Computed values

Crystal, Case, Theory, Remark, Result
"β-Si3N4(0001) with 6.0 OH and 6.0 NH per nm², carrying the product of Ru(dmbd)(CO)3 → Ru(dmbd)(CO)2* + CO", "reaction Ru(dmbd)(CO)2* + H2 → Ru(dmbd)(CO)2(H2) (which leaves the surface), simulation cell cross-section 1.50 nm²", optB88-vdW//r2SCAN+rVV10, not checked against measurements; the slab has a lower form, "reaction energy with the products still adsorbed, referenced to the separated reactants -0.11 eV; energy of the separated products relative to the separated reactants 0.55 eV; byproduct desorption energy, E_des 0.66 eV"
dissociation of adsorbed AlF3 into AlF2* and F* on Al-terminated Al3Ti(110), -, RPBE//rev-vdW-DF2, this method puts whole depositions too far uphill, ΔrE for separately adsorbed species 0.50 eV
the reaction cyclo[CH(Si)CHCHCHCH]* → (Cp)* + Si* on Si-terminated Mo3Si(110), -, r2SCAN+rVV10//rev-vdW-DF2, not checked against measurements, ΔrE for separately adsorbed species -0.38 eV
"TiSi2(131) surface step CH3CH2CH(ad) → CH3CH2C(ad) + H(ad) (Strukturbericht C54, Si/Ti-terminated, cell edges a < b < c)", -, rev-vdW-DF2, not checked against measurements, ΔrE for separately adsorbed species 0.26 eV
(CH3)3CN* → CH3C(CH3)CH3* + N* on the Si-terminated tetragonal WSi2(112) surface, -, r2SCAN+rVV10//rev-vdW-DF2, not checked against measurements, ΔrE for separately adsorbed species -0.71 eV
reaction Ru(Me-amd)2* + H* → Ru(Me-amd)* + HMe-amd* on Ru(0001), "HMe-amd: N,N'-dimethylacetamidine, Me-amd: N,N'-dimethylacetamidinate", RPBE//rev-vdW-DF2, this method puts whole depositions too far uphill, ΔrE for separately adsorbed species -0.06 eV
dissociation of adsorbed CCN into C2* and N* on Si-terminated NbSi2(10-12), -, r2SCAN+rVV10//rev-vdW-DF2, not checked against measurements; the surface itself rearranges, ΔrE for separately adsorbed species -0.12 eV
dissociation of SiH2N(C(CH3)(NCH(CH3)2))(CH(CH3)2)* into iPr-amd* and SiH2* on the Cu(111) surface, "iPr-amd: N,N'-diisopropylacetamidinate", rev-vdW-DF2, not checked against measurements, ΔrE for separately adsorbed species 0.54 eV
a-SiO2 slab with 4.1 surface OH per nm², "reaction O-H* + Hf(OiPr)4 → O-Hf(OiPr)3* + iPrOH (Hf(OiPr)4 = tetraisopropoxohafnium) at a full inhibitor layer of acetic acid (bound by AcOH + OH* → C2H3O2* + H2O; 3.4 per nm²), simulation cell cross-section 1.45 nm²", r2SCAN+rVV10, not checked against measurements; one patch of a glass that a learned potential made; the separated products may be too high; the slab has a lower form, energy of the separated products relative to the separated reactants -0.74 eV
non-crystalline Si4O5N2, "reaction Si-N + H2O → Si-OH + H-N of one molecule with one Si-N bond, one representative scissile bond of 1.73 Å making angles of 107° and 129° at N, first shells: 2 O and 2 N around the attacked Si, 3 Si around the leaving N", rev-vdW-DF2 on r2SCAN+rVV10 geometries, the same calculation in r2SCAN+rVV10 missed its lab check on reaction energies; a learned potential made the glass; the attacked bond doesn't fully break, reaction energy relative to the gas-phase molecule and the pristine glass (negative = exothermic) 0.86 eV
SiClF2* → SiF2* + Cl* on Co/Si-terminated CoSi(100), -, rev-vdW-DF2, not checked against measurements, ΔrE for separately adsorbed species 0.19 eV
amorphous HfO2 with 6.7 OH per nm², "reaction Hf(NEtMe)4 → HfC12H32N4(H)* (in which the surface's O-H bond parts, with what it took from the surface in brackets; Hf(NEtMe)4 = tetrakis(ethylmethylamido)hafnium) at a full inhibitor layer of butylphosphonic acid (bound by BuPO3H2 + OH* → PC4H10O3* + H2O; 3.3 per nm²), less one molecule per cell,, 1.19 nm² cell", rev-vdW-DF2//r2SCAN+rVV10, not checked against measurements; one patch of a glass that a learned potential made, "reaction energy with the products still adsorbed, referenced to the separated reactants -1.70 eV"
the reaction OSiO* → SiO* + O* on Mo(321), -, RPBE//rev-vdW-DF2, not checked against measurements, ΔrE for separately adsorbed species -0.83 eV
protonation of adsorbed acac by H2O* to form Hacac* and OH* on Rh(111), "Hacac: acetylacetone (enol), acac: acetylacetonate", optB88-vdW//rev-vdW-DF2, not checked against measurements, ΔrE for separately adsorbed species 0.11 eV
clean tungsten (110) surface, "reaction Mo(NtBu)2(NMe2)2 → Mo(NtBu)2(NMe2)* + NMe2* (Mo(NtBu)2(NMe2)2 = bis(tert-butylimido)bis(dimethylamido)molybdenum) at a full inhibitor layer of acetylacetone (enol) (bound by Hacac → C5H7O2* + ½ H2; 2.7 per nm²), less one molecule per cell,, simulation cell cross-section 1.48 nm²", r2SCAN+rVV10, "not checked against measurements; a product has no bond to the surface, and might desorb", "reaction energy with the products still adsorbed, referenced to the separated reactants -0.53 eV"
a-SiN:H with 20 at.% H (Si44N62H26 model), "reaction Si-H + HBr → Si-Br + H2 of one molecule with one Si-H bond, lowest of all such bonds tested", rev-vdW-DF2 on r2SCAN+rVV10 geometries, the same calculation in r2SCAN+rVV10 missed its lab check on reaction energies; the glass is a bond-switching model, "final-state energy relative to the free reactant molecule and pristine glass (by-product in the gas phase, negative if exoergic) -1.18 eV"
"loss of a C atom from CCCC* to the Ir(111) surface, leaving CCC* + C*", -, RPBE//rev-vdW-DF2, not checked against measurements, ΔrE for separately adsorbed species -0.37 eV
"disordered RuO2 layer on Ru(0001), with 3.8 OH per nm² (a model of ruthenium's native oxide)", "reaction MoCl5 → MoCl4* + Cl* at a full inhibitor layer of (dimethylamino)trimethylsilane (bound by SiMe3(NMe2) + H* → SiC3H9* + C2H7N; 2.5 per nm²), 1.57 nm² cell", rev-vdW-DF2//r2SCAN+rVV10, not checked against measurements; its electronic state is in doubt; one patch of a glass that a learned potential made, "reaction energy with the products still adsorbed, referenced to the separated reactants -0.13 eV"
"bare Ge(111), with adatoms and rest atoms (2×2)", "etch step NF3(g) → F (on 1 Ge) + NF2 (near the surface, with no covalent bond to it) (NF3 breaking its N-F bond), 1.66 nm^2 surface supercell", HSE06-D3(BJ)//r2SCAN+rVV10, not checked against measurements; the path was followed in a higher electronic state, ΔE from the separated reactants to the product -1.93 eV
clean (001) surface of silicon with 2×1 periodicity, "reaction GeH4(g) → GeH3* + H* (dissociative adsorption) at facing atoms of two dimer rows (bare Si and bare Si), periodic surface cell, 2.36 nm²", HSE06-D3(BJ)//r2SCAN+rVV10, "not checked against measurements; a state with two lone dangling bonds may have a lower, spin-polarized form", ΔE_rxn from the separated reactants to the product -2.16 eV
a-Ta2O5 slab with 4.7 surface OH per nm², "reaction MoOCl4 → MoOCl3* + Cl* (with one of the surface's O pulled off it and onto the Mo), simulation cell cross-section 1.27 nm²", ωB97M-V//r2SCAN+rVV10, not checked against measurements; one patch of a glass that a learned potential made; other bonds change too; the slab has a lower form, "reaction energy with the products still adsorbed, referenced to the separated reactants -2.13 eV"
AlN(0001) slab in which three of every four top aluminum atoms carry NH2 and the fourth carries NH3, "reaction N-H* + HfCp2Me2 → N-Hf(C5H5)2Me* + CH4 (HfCp2Me2 = bis(cyclopentadienyl)dimethylhafnium), simulation cell cross-section 1.00 nm²", HSE06-D3(BJ)//r2SCAN+rVV10, not checked against measurements; the polar slab has an unscreened field, "reaction energy with the products still adsorbed, referenced to the separated reactants -0.53 eV; energy of the separated products relative to the separated reactants -0.29 eV; reaction energy from the separated reactants to the separated products, with the surface annealed -0.62 eV; byproduct desorption energy, E_des 0.24 eV"
the reaction CHOH* → COH* + H* on Al-terminated θ-CuAl2(001), -, RPBE//rev-vdW-DF2, not checked against measurements, ΔrE for separately adsorbed species 0.86 eV
step RuHCl(CO)3* + H* → RuCl(CO)3* + H2* on RuAl(100) with Al termination, -, optB88-vdW//rev-vdW-DF2, this method puts whole depositions too far uphill, ΔrE for separately adsorbed species 0.40 eV
Ti(N(CH3)2)2Cl2* + AlH3* → Ti(N(CH3)2)2Cl* + AlH3Cl* on the Al-terminated γ-TiAl(110) surface, -, rev-vdW-DF2, this method puts whole depositions too far uphill; a bond is so stretched that an adsorbate may be little more than its pieces, ΔrE for separately adsorbed species -0.34 eV
step in which adsorbed NH3 and adsorbed I react to give adsorbed NH2 and adsorbed HI on Ni/Si-terminated NiSi(111), -, r2SCAN+rVV10//rev-vdW-DF2, not checked against measurements, ΔrE for separately adsorbed species 1.59 eV
bare α-Al2O3(0001), "reaction AlMe3 → AlMe2* + Me* (dissociative adsorption), slab area 1.37 nm² per cell", RPBE//r2SCAN+rVV10, not checked against measurements; the path is probably at a poor site, ΔE_rxn (separated reactants → product) -1.51 eV
a-MoO3 with 4.1 OH/nm² (Mo native oxide model), "reaction O-H* + MoO2Cl2 → O-MoO2Cl* + HCl, simulation cell cross-section 1.46 nm²", r2SCAN+rVV10, not checked against measurements; one patch of a glass that a learned potential made, energy of the separated products relative to the separated reactants 0.02 eV
MoO2(HBr)NBr* → MoO2NBr* + HBr* on the Mo/N-terminated β-Mo2N(001) surface, -, r2SCAN+rVV10//rev-vdW-DF2, this method puts whole depositions too far uphill, ΔrE for separately adsorbed species -0.29 eV
clean (100)-oriented TiN surface, "reaction Zr(NMe2)4 → Zr(NMe2)3* + NMe2* (Zr(NMe2)4 = tetrakis(dimethylamido)zirconium), simulation cell cross-section 1.16 nm²", r2SCAN+rVV10, not checked against measurements, "reaction energy with the products still adsorbed, referenced to the separated reactants -2.54 eV"
fluorine-terminated (110) face of rutile SnO2 with 4.7 bridging and 4.7 singly coordinated F per nm², "etch step *SnF + HCl(g) → *SnF-Cl + H (on 1 F) (HCl splitting its H-Cl bond), 1.29 nm^2 surface supercell", rev-vdW-DF2//r2SCAN+rVV10, not checked against measurements; other bonds change too; sensitive to the slab's thickness; the product isn't quite the equation's, ΔE from the separated reactants to the product 0.34 eV
surface reaction ZnCl(ads) → Zn(ads) + Cl(ads) on Co(0001), -, rev-vdW-DF2, this method puts whole depositions too far uphill, ΔrE for separately adsorbed species -0.32 eV